Simulation summary

According to DFT-HSE06, Bi₆GeTe₁₀ in #166 has a calculated smallest direct band-gap energy E_g,dir of 0.92 eV and a calculated E_gap with SO coupling of 0.00 eV.
At the DFT-r2SCAN level, Y2Ru in I4/mcm shows an EFG V_zz (Y) of -8.15 ×10²¹ V/m², an yttrium electric field gradient (EFG) asymmetry parameter of 0.99, an EFG V_zz (Ru) of -14.0 ×10²¹ V/m², a ruthenium electric field gradient (EFG) asymmetry parameter of 0.00, an absolute value of the nuclear quadrupole coupling constant of ruthenium of 156 MHz and a highest nuclear quadrupole resonance frequency of ruthenium of 46.8 MHz.
At the DFT-r2SCAN level, AuNiMn₄N₂ in #187 shows an EFG V_zz (Ni) of -3.50 ×10²¹ V/m², a nickel electric field gradient (EFG) asymmetry parameter of 0.92, an absolute value of the nuclear quadrupole coupling constant of nickel of 13.7 MHz, a highest nuclear quadrupole resonance frequency of nickel of 7.75 MHz, an EFG V_zz (N) of -0.97 ×10²¹ V/m² and a nitrogen electric field gradient (EFG) asymmetry parameter of 0.29.
At the r2SCAN+rVV10 level, Ac₂BaI₈ in #12 shows a ⟨V_Bader⟩(Ba) of 29.6 Å³, a ⟨V_Bader⟩(Ac) of 26.7 Å³ and a ⟨V_Bader⟩(I) of 49.5 Å³.
At the DFT-r2SCAN level, Zn₃Fe₁₃ in #38 shows a ρλ along the worst axis of 13.1 ×10⁻¹⁶ Ω m² and a transport spin polarization of 85 %.
According to DFT-r2SCAN, ordered Ta₀.₅Nb₀.₅Pd₃ in #25 has a modulus of elasticity in shear of 74.5 GPa, an elastic modulus of 201 GPa, a Poisson ratio of 0.35, a density of 12.4 g/cm³, a bulk modulus B of 220 GPa and a Ranganathan–Ostoja-Starzewski anisotropy index of 0.69.
According to r2SCAN+rVV10, PdCs₂I₂Cl₄ in #139 has a Cl 3p orbital occupancy per atom of 5.5 and an occupied Cl 3p band centre relative to the VBM of -2.27 eV.
At the DFT-r2SCAN level, Pt₇Ni₄Cr in #2 shows a ⟨V_Bader⟩(Cr) of 9.4 Å³, a ⟨V_Bader⟩(Ni) of 10.3 Å³ and a ⟨V_Bader⟩(Pt) of 16.5 Å³.
According to r2SCAN+rVV10, GaHgSBr in #156 has a minimum Ga–Br interatomic distance of 2.27 Å, a minimum Ga–S interatomic distance of 2.33 Å and a minimum Hg–Br interatomic distance of 3.62 Å.
According to DFT-r2SCAN, Zn₄Pt₅Rh in #123 has an elastic stiffness constant C11 of 348 GPa, an elastic stiffness constant C12 of 111 GPa, an elastic stiffness constant C13 of 174 GPa, an elastic stiffness constant C33 of 260 GPa, an elastic stiffness constant C44 of 91.1 GPa and an elastic stiffness constant C66 of 62.3 GPa.
At the r2SCAN+rVV10 level, Rh₄BaSb₁₂ in #204 shows a color coordinate L* of 79, an a* (CIELAB colour) of 2, a CIE 1976 b* coordinate of -3 and a CIE 1976 a,b chroma of 4.
According to DFT-r2SCAN, SnTi₄MgC₂ in #187 has a 400–700 nm absorption cross section per volume of a sphere in water in the small-particle limit of 15 μm²/μm³ and a 700–1350 nm absorption cross section per volume of a sphere in water in the small-particle limit of 5.9 μm²/μm³.